[r2SCAN+rVV10] glassy InGaZnO4, reaction In-O + H2 → In-H + H-O of one molecule with one In-O bond, at one 2.19 Å bond picked as typical, with the attacked In bonded to 6 O, and the leaving O to 4 In at angles of 108°, 112° and 139° to the bond (remark: barely checked against measurements; a learned potential made the glass; other bonds change too; probably about 0.2 eV too low, to judge by coupled cluster on molecules; the search is unsure in glasses with a metal; reducing the cations instead may be far more favourable): transition-state energy (relative to the free gas and the empty glass) = 1.61 eV, activation barrier (from the molecule's lowest state beside the bond) = 0.95 eV
[r2SCAN on r2SCAN+rVV10 geometries] glassy CaMgSi2O6, reaction Ca-O + NH3 → Ca-NH2 + H-O of one molecule with one Ca-O bond, at one 2.38 Å bond picked for a low transition state, with the attacked Ca bonded to 5 O, and the leaving O to 1 Si and 3 Ca at angles of 112°, 118° and 136° to the bond (remark: barely checked against measurements; a learned potential made the glass; other bonds change too; probably about 0.2 eV too low, to judge by coupled cluster on molecules; the search is unsure in glasses with a metal): transition-state energy (relative to the free gas and the empty glass) = 1.11 eV, activation barrier (from the molecule's lowest state beside the bond) = 0.85 eV
[rev-vdW-DF2//r2SCAN+rVV10] α-cristobalite SiO2(101) with 4.9 NH2 per nm², etch step (*O)3SiF + HCl(g) → (*O)2SiClF + *OH (HCl breaking the Si-O back bond), 1.63 nm² cell (remark: r2SCAN+rVV10 missed its lab check on barriers; the surface is metastable, as it has a lower form): transition-state energy (relative to the separated reactants) = 0.99 eV, reverse barrier = 0.32 eV
[r2SCAN+rVV10] a-SiO_x with x = 1.5 (simulation cell: Si44O66), reaction Si-O + HCl → Si-Cl + H-O of one molecule with one Si-O bond, at one 1.66 Å bond picked for a low transition state, with the attacked Si bonded to 2 O and 2 Si, and the leaving O to 2 Si at an angle of 145° to the bond (remark: barely checked against measurements; the glass is a bond-switching model; probably about 0.2 eV too low, to judge by coupled cluster on molecules): transition-state energy (relative to the free gas and the empty glass) = 0.23 eV, activation barrier (from the molecule's lowest state beside the bond) = 0.66 eV
[PBE0-D3(BJ) on r2SCAN+rVV10 geometries] amorphous silicon oxycarbide with 9% C and no H (modelled as Si42C10O64), reaction Si-C + CH3OH → Si-OCH3 + H-C of one molecule with one Si-C bond, at one 1.92 Å bond picked as typical, with the attacked Si bonded to 2 O and 2 C, and the leaving C to 4 Si at angles of 100°, 110° and 113° to the bond (remark: barely checked against measurements; the glass is a bond-switching model; probably about 0.2 eV too low, to judge by coupled cluster on molecules): transition-state energy (relative to the free gas and the empty glass) = 3.28 eV, activation barrier (from the molecule's lowest state beside the bond) = 3.85 eV
[rev-vdW-DF2//r2SCAN+rVV10] Ge(100)-(2×1), with one Cl on each dimer atom, etch step Br(g) → Br (on the site's own Ge), with none of the surface's bonds parted (the first reaction of Br• near the Ge-Ge dimer bond of (*Ge)2(*GeCl)GeCl), 1.28 nm² cell (remark: r2SCAN+rVV10 missed its lab check on barriers; a barrierless path may exist; another bond may react more easily; its electronic state is in doubt; semilocal DFT tends to lower or remove radicals' barriers; the etchant has already bound at the start; the saddle may be that of another motion; without the halogen atom's spin-orbit coupling): transition-state energy (relative to the separated reactants) = -1.15 eV
[r2SCAN on r2SCAN+rVV10 geometries] borophosphosilicate glass (Si28B6P4O75, B:P:Si = 3:2:14), reaction P=O + H2 → P(H)-OH of one molecule with one P=O bond, at one 1.45 Å bond picked as typical, with the attacked P bonded to O at 1.45, O at 1.56, O at 1.56 and O at 1.58 Å, and the double bond's O to 1 P (remark: barely checked against measurements; the glass is a bond-switching model; probably about 0.2 eV too low, to judge by coupled cluster on molecules): transition-state energy (relative to the free gas and the empty glass) = 2.26 eV, activation barrier (from the molecule's lowest state beside the bond) = 1.89 eV
[r2SCAN on r2SCAN+rVV10 geometries] amorphous GeS2, reaction S-S + HBr → S-Br + H-S of one molecule with one S-S bond, lowest found in a search over such bonds (remark: barely checked against measurements; a learned potential made the glass; probably about 0.2 eV too low, to judge by coupled cluster on molecules): transition-state energy (relative to the free gas and the empty glass) = 0.90 eV
[PBE0-D3(BJ) on r2SCAN+rVV10 geometries] hydrogenated amorphous silicon, with 10% H (modelled as H12Si108), reaction Si-H + H2S → Si-SH + H2 of one molecule with one Si-H bond, at one 1.5 Å bond picked for a low transition state, with the attacked Si bonded to 1 H and 3 Si, and the leaving H to 1 Si (remark: barely checked against measurements; a learned potential made the glass; some cells of the glass have a lower form; probably about 0.2 eV too low, to judge by coupled cluster on molecules; the highest of 3 saddles; a higher saddle may lie on the way; the gap nearly closes, so one determinant may be unreliable): transition-state energy (relative to the free gas and the empty glass) = 0.66 eV
[PBE0-D3(BJ) on r2SCAN+rVV10 geometries] amorphous SiOCN with 11 at.% H (Si40O40N18C10H14 model), reaction Si-C + HBr → Si-Br + H-C of one molecule with one Si-C bond, at one 1.84 Å bond picked as typical, with the attacked Si bonded to 1 O and 3 C, and the leaving C to 2 H and 2 Si at angles of 105°, 109° and 114° to the bond (remark: barely checked against measurements; the glass is a bond-switching model; probably about 0.2 eV too low, to judge by coupled cluster on molecules; the highest of 2 saddles; a higher saddle may lie on the way): transition-state energy (relative to the free gas and the empty glass) = 2.49 eV, activation barrier (from the molecule's lowest state beside the bond) = 3.13 eV
[rev-vdW-DF2 on r2SCAN+rVV10 geometries] glassy Al2SiO5, reaction Si-O + H2 → Si-H + H-O of one molecule with one Si-O bond, mean over 3 typical bonds (remark: barely checked against measurements; a learned potential made the glass; probably about 0.2 eV too low, to judge by coupled cluster on molecules; the search is unsure in glasses with a metal; at some sites the attacked bond doesn't fully break): transition-state energy (relative to the free gas and the empty glass) = 2.70 eV, activation barrier (from the molecule's lowest state beside the bond) = 2.59 eV